Calculated properties

r2SCAN gives Y3Pd [Cmcm, #63] an E_f of -0.46 eV per atom.